Within r2SCAN, half-Heusler TiCoSb is found to have a hole Fröhlich coupling constant of 0.42 and a dimensionless Fröhlich coupling strength for conduction electrons of 0.53.
Within r2SCAN, wurtzite GaN is found to have a hole Fröhlich coupling constant of 1.1 and a dimensionless Fröhlich coupling strength for conduction electrons of 0.43.
Pr2(C2O4)(HPO3)2·4H2O in P-1 was studied in r2SCAN (remark: The zero-point shift is larger than 1.5 eV, far beyond any that we have tested, so it's doubtful; By 300 K the gap moves by over half of itself, which is too much for a theory of second order), where its hole Fröhlich coupling constant equals 20 and its dimensionless Fröhlich coupling strength for conduction electrons equals 16.
Within r2SCAN, chalcopyrite ZnGeAs₂ is found to have a hole Fröhlich coupling constant of 0.073 and a dimensionless Fröhlich coupling strength for conduction electrons of 0.032.
Lu₆WO₁₂ in #148 was studied in r2SCAN, where its hole Fröhlich coupling constant equals 5.7 and its dimensionless Fröhlich coupling strength for conduction electrons equals 7.2.
Within r2SCAN, ordered Ga₀.₇₅Al₀.₂₅Sb in #215 is found to have a hole Fröhlich coupling constant of 0.067 and a dimensionless Fröhlich coupling strength for conduction electrons of 0.046.
sulvanite-type Cu₃TaTe₄ was studied in r2SCAN, where its hole Fröhlich coupling constant equals 0.079 and its dimensionless Fröhlich coupling strength for conduction electrons equals 0.12.
rock-salt BaO in Fm-3m was studied in r2SCAN, where its hole Fröhlich coupling constant equals 4.7 and its dimensionless Fröhlich coupling strength for conduction electrons equals 2.9.
alpha-YSF in P4/nmm was studied in r2SCAN, where its hole Fröhlich coupling constant equals 1.9 and its dimensionless Fröhlich coupling strength for conduction electrons equals 1.4.
2H-WTe₂ was studied in r2SCAN, where its hole Fröhlich coupling constant equals 0.049 and its dimensionless Fröhlich coupling strength for conduction electrons equals 0.046.
rhombohedral B4C in R-3m was studied in r2SCAN, where its hole Fröhlich coupling constant equals 0.13 and its dimensionless Fröhlich coupling strength for conduction electrons equals 0.15.
Within r2SCAN, SrS₃ in #113 is found to have a hole Fröhlich coupling constant of 4.5 and a dimensionless Fröhlich coupling strength for conduction electrons of 2.3.
Within r2SCAN, La6MoO12 in R-3 is found to have a hole Fröhlich coupling constant of 6.9 and a dimensionless Fröhlich coupling strength for conduction electrons of 10.
Within r2SCAN, ordered Zr₀.₅Ti₀.₅O₂ in #13 is found to have a hole Fröhlich coupling constant of 2.8 and a dimensionless Fröhlich coupling strength for conduction electrons of 3.2.
Within r2SCAN, BaZnO₂ in #152 is found to have a hole Fröhlich coupling constant of 5.6 and a dimensionless Fröhlich coupling strength for conduction electrons of 1.9.
Within r2SCAN, CoSb2-type RhP₂ is found to have a hole Fröhlich coupling constant of 0.14 and a dimensionless Fröhlich coupling strength for conduction electrons of 0.29.